RuAgCu2, (11-20) film, about 8 Å thick, with Rh for the outermost Ag / DFT-HSE06 / work function φ 4.46 eV
intermetallic Cu2Al3(11-20) slab (space group P-3m1, No. 164), film thickness 8.2 Å / HISS / work function φ 4.56 eV
LaTi2Ga4 (space group I4/mmm), (100) surface, 6.8 Å film / DFT-PBEsol / work function φ 4.33 eV
WZnAl2 (space group I-4m2), (100) surface, 7.4 Å film / DFT-r2SCAN / work function φ 4.27 eV
Mg2RhSi (magnesium rhodium silicide) (space group P6_3/mmc, No. 194), (10-10) facet, film thickness 10.8 Å / DFT-PBEsol / work function φ 3.75 eV
intermetallic Y2FeCo3(10-10) slab (space group P6_3/mmc, No. 194), film thickness 13.2 Å / optPBE-vdW / work function φ 3.12 eV
Cu3Si, (0001) film, about 8 Å thick, with Ag for the outermost Cu / BLYP / work function φ 4.22 eV
Ta2NbCN2 (space group P3m1), (11-20) surface, 7.4 Å film / optB88-vdW / work function φ 4.09 eV
intermetallic CoCu(11-20) slab (space group R-3m, No. 166), film thickness 7.4 Å / DFT-r2SCAN / work function φ 4.45 eV
V2Se3 (space group C2/m), sheet, 2 layers / SOGGA / work function φ 4.94 eV
intermetallic LaSc2Al3(110) slab (space group P4/mmm, No. 123), film thickness 12.2 Å / DFT-r2SCAN / work function φ 3.43 eV
AgCu4 (space group C2/m), (001) surface, 8.2 Å film / r2SCAN+D3(BJ)-ATM / work function φ 4.34 eV
Sc5Co (space group C2/m), (100) surface, 10.1 Å film / HSEsol / work function φ 3.20 eV
intermetallic Rh5In6(001) slab (space group Immm, No. 71), film thickness 13.6 Å / DFT-HSE06 / work function φ 4.46 eV
YbPt2B (ytterbium platinum boride) (space group P6_222, No. 180), (11-20) facet, film thickness 8.9 Å / DFT-PBEsol / work function φ 3.97 eV
intermetallic Pt2Pd8Sn(001) slab (space group C2/m, No. 12), film thickness 5.9 Å / DFT-r2SCAN / work function φ 4.96 eV
intermetallic Ni3Sn4(0001) slab (space group R-3m, No. 166), film thickness 8.7 Å / DFT-PBEsol / work function φ 3.92 eV
Au3Ag2In4 (space group P3m1), (11-20) surface, 6.7 Å film / WC / work function φ 4.23 eV
intermetallic Y3CoAl3Sn2(10-10) slab (space group P-62m, No. 189), film thickness 6.2 Å / r2SCAN+rVV10 / work function φ 3.77 eV
Sc5As4S (space group I4/m), (100) surface, 8.5 Å film / r2SCAN+SOC / work function φ 3.84 eV
IrSn2, (311) film, about 8 Å thick, with Pb for the outermost Sn / DFT-HSE06 / work function φ 4.31 eV
RhCu3 (space group I4/mmm), (100) surface, 7.3 Å film / DFT-PBEsol / work function φ 4.88 eV
ScGeTe3, I_Te (next to 3 Ge and 3 Sc) in a sheet, 1/12 substitution / N12 / work function φ 5.02 eV
WMoGe4 (tungsten molybdenum germanide), (110)-cut slab, t ≈ 9 Å, outermost Mo atoms replaced with V / DFT-HSE06 (remark: doubtful) / work function φ 4.46 eV
intermetallic Ta2Nb3Ru(010) slab (space group Cmmm, No. 65), film thickness 13.6 Å / BEEF-vdW / work function φ 4.57 eV
IrPt2 (space group P-3m1), (10-10) surface, 16.7 Å film / DFT-r2SCAN / work function φ 5.51 eV
CaPt4Ge2 (calcium platinum germanide) (space group P4_2/mnm, No. 136), (001) facet, film thickness 5.9 Å / DFT-r2SCAN / work function φ 4.42 eV
Zr8Au (space group I4/mmm), (100) surface, 4.8 Å film / DFT-HSE06 / work function φ 3.33 eV
Ca3Pd2In3Ge (calcium palladium indium germanide) (space group P-62m, No. 189), (10-10) facet, film thickness 6.6 Å / vdW-DF-cx / work function φ 2.39 eV
LaNiRuGe2 (space group I-4m2), (100) surface, 12.2 Å film / DFT-PBEsol / work function φ 3.73 eV
intermetallic MgPd5Ag4(101) slab (space group P4/mmm, No. 123), film thickness 12.3 Å / r2SCAN+rVV10 (remark: doubtful) / work function φ 4.49 eV
LaPdSb2 (lanthanum palladium antimonide) (space group P4/nmm, No. 129), (100) facet, film thickness 4.5 Å / DFT-r2SCAN / work function φ 4.08 eV